Computed values

Ag2HgGeSe3S [Cm]
functional: r2SCAN+rVV10
EFG Vzz (Hg): 26.8 ×10²¹ V/m²
asymmetry parameter η of the Hg EFG tensor: 0.14
unsigned quadrupole coupling constant (QCC) of Hg: 251 MHz
max. NQR freq. (Hg): 126 MHz

RbLiCuBr4 [P-1]
functional: r2SCAN+U+rVV10
net spin moment: 0.0 μB per atom

paracostibite (CoSbS)
functional: DFT-r2SCAN
m*_pol (electron): 2.2 m0

NiAs-type TiSb [P6_3/mmc]
functional: DFT-r2SCAN
u_rms,∥c(Ti, 298 K): 0.074 Å
298 K rms displacement ⟨u_⊥c²⟩^(1/2) of titanium atoms: 0.090 Å
u_rms,∥c(Sb, 298 K): 0.081 Å
298 K rms displacement ⟨u_⊥c²⟩^(1/2) of antimony atoms: 0.078 Å

BaZn2(AsO4)2 [P2_1/c], point defect La_Ba, at the chemical potential limit most favorable to the defect
functional: r2SCAN with HSE06 band edges
E_form (EF at midgap): 0.44 eV

PtTe2 on PdSe2
functional: r2SCAN+rVV10
interface dipole energy: -0.119 eV

CuHgUI6 [C2]
functional: r2SCAN+rVV10
EFG Vzz (Hg): -20.5 ×10²¹ V/m²
asymmetry parameter η of the Hg EFG tensor: 0.15

BaMgF4 [Cmc2_1], point defect Fe_Mg, at the chemical potential limit most favorable to the defect
functional: r2SCAN with HSE06 band edges
defect formation energy ΔHD,q (q = 0, EF = EV): 0.19 eV

Au3ScO6 [P-1], point defect Au_i, in equilibrium with the competing phases the host would decompose into
functional: r2SCAN with HSE06 band edges
remark: further charges may be stable
defect formation energy ΔHD,q (q = +3, EF = EV): 1.07 eV

orthorhombic perovskite BaTiO3, point defect Ti_i
functional: r2SCAN with HSE06 band edges
remark: further charges may be stable; By its imaginary polar vibration the perfect crystal would distort at 0 K, and these numbers are for the undistorted form
trap depth Ec − Et (3+/4+): 1.24 eV
trap depth Ec − Et (2+/3+): 0.03 eV

NiCrO4·H2O [C2/c]
functional: r2SCAN+U
1D u_rms(Ni) at 0 K: 0.043 Å
1D u_rms(Cr) at 0 K: 0.040 Å
1D u_rms(O) at 0 K: 0.063 Å
1D u_rms(H) at 0 K: 0.131 Å

V2O3(SeO3)2 [P2_1/c], point defect Pm_V, Wyckoff position 4e (0.39, 0.13, 0.63), at the chemical potential limit most favorable to the defect
functional: r2SCAN+rVV10 with HSE06 band edges
remark: further charges may be stable
defect formation energy ΔHD,q (q = +1, EF = EV): 2.04 eV
defect formation energy ΔHD,q (q = 0, EF = EV): 3.43 eV
defect formation energy ΔHD,q (q = -2, EF = EV): 7.38 eV

orthorhombic copper cadmium germanium sulfide (010)/cubic lead selenide (111)
functional: r2SCAN+rVV10 with HSE06 band edges
remark: this method missed its lab check
conduction band offset of Cu2CdGeS4 with respect to PbSe: 0.01 eV

La2SnO2S3 [Pnma], n-type carriers
functional: HSE06 with spin–orbit coupling
Seebeck coefficient S at T = 900 K and doping concentration 1e+18 cm⁻³: -602 uV/K
Seebeck coefficient S at T = 900 K and doping concentration 1e+19 cm⁻³: -406 uV/K
Seebeck coefficient S at T = 900 K and doping concentration 1e+20 cm⁻³: -226 uV/K
Seebeck coefficient S at T = 900 K and doping concentration 1e+21 cm⁻³: -124 uV/K

ScInS3 [Cmc2_1]
functional: r2SCAN with spin–orbit coupling
intrinsic carrier concentration ni at T = 900 K: 8.5e+14 cm⁻³

BaLaAuTeS2 [Cmcm]
functional: r2SCAN+rVV10
EFG Vzz (Au): 8.22 ×10²¹ V/m²
asymmetry parameter η of the Au EFG tensor: 0.57
unsigned quadrupole coupling constant (QCC) of Au: 109 MHz
max. NQR freq. (Au): 57.2 MHz

Sr3AlGe2 [Pnma]
functional: DFT-r2SCAN
EFG Vzz (Al): 0.97 ×10²¹ V/m²
asymmetry parameter η of the Al EFG tensor: 0.06
unsigned quadrupole coupling constant (QCC) of Al: 3.45 MHz
max. NQR freq. (Al): 1.04 MHz

CaCoC2 [Amm2]
functional: DFT-r2SCAN
EFG Vzz (Ca): -1.84 ×10²¹ V/m²
asymmetry parameter η of the Ca EFG tensor: 0.01
unsigned quadrupole coupling constant (QCC) of Ca: 1.81 MHz
max. NQR freq. (Ca): 0.389 MHz
EFG Vzz (Co): 8.47 ×10²¹ V/m²
asymmetry parameter η of the Co EFG tensor: 0.93

cubic Laves phase PrPt2, n-type carriers
functional: DFT-HSE06
Seebeck coefficient S at T = 900 K and doping concentration 1e+18 cm⁻³: 24 uV/K
Seebeck coefficient S at T = 900 K and doping concentration 1e+19 cm⁻³: 24 uV/K
Seebeck coefficient S at T = 900 K and doping concentration 1e+20 cm⁻³: 23 uV/K
Seebeck coefficient S at T = 900 K and doping concentration 1e+21 cm⁻³: 17 uV/K

Sc3PN [Cmcm]
functional: DFT-r2SCAN
Sc–N nearest-neighbor distance: 2.19 Å
Sc–P nearest-neighbor distance: 2.65 Å

Pd14AgZn [Amm2]
functional: r2SCAN with spin–orbit coupling
MAE per unit volume: 0.080 MJ/m³
MCA energy: 0.0085 meV per magnetic atom

KPtGe2 [Cmcm]
functional: DFT-r2SCAN
EFG Vzz (Pt): 20.4 ×10²¹ V/m²
asymmetry parameter η of the Pt EFG tensor: 0.09

Ba2TeSe3 [Immm]
functional: r2SCAN+rVV10
fraction of daylight transmitted by a 10-nm-thick film: 68 %

LaMg2Ir2 [I4/mmm]
functional: DFT-r2SCAN
EFG Vzz (Ir): -6.66 ×10²¹ V/m²
asymmetry parameter η of the Ir EFG tensor: 0.00
unsigned quadrupole coupling constant (QCC) of Ir: 131 MHz
max. NQR freq. (Ir): 65.7 MHz